First-principles data

## HfO₂(001) (monoclinic, clean surface), F atom (bonded to B, and to Hf of the surface; F-B 1.57 Å, F-surface Hf 2.08 Å) of intact adsorbed BF3, at a coverage of 0.95/nm²
r2SCAN ΔSCF on r2SCAN+rVV10 geometries results
remark: not checked against measurements; the surface is metastable, as it has a lower form; partly dissociated, with a bond stretched by over 18%; at best metastable, as a reacted form is lower; a bond of the surface opens
F 1s binding energy shift relative to F bonded to B in gas-phase BF₃: -2.26 eV
F 1s binding-energy shift excluding final-state relaxation, relative to F bound to B in gaseous BF₃: 0.25 eV
core-hole screening part of the F 1s CLS relative to F bonded to B in an isolated BF₃ molecule: -2.51 eV